Calculated properties

At the PBE level, $\mathrm{Fe_{Ni}}$ in MnP-type NiSi (25% Fe substitution) shows a DOS within ~0.4 eV of E$_F$ of 0.316 states/eV per atom, a spin polarization ratio near the Fermi energy of 4.33 %, a total magnetization of the cell of 0.498 μ_B and a maximum atom-resolved spin moment of 0.577 μ_B. At the LDA level, a two-dimensional (2D) nanosheet of SnPtS$_2$Te$_2$ shows an E$_{vac}$ − E$_F$ of 4.70 eV. According to PBEsol, the (10-10) surface of SnC in P63mc (12.3 Å film, hydrogen-capped) has a surface formation energy with respect to the bulk and H$_2$ molecules of -0.168 J/m². According to PBEsol, AuCd(11$\bar{2}$0) surface in R$\bar{3}$m, rhombohedral (10.5 Å thick film) has a mean distance to the closest neighbouring atom of 2.840 angstrom, a distance between the top and bottom atomic planes of the slab of 9.287 angstrom and a shortest interatomic contact of 2.760 angstrom.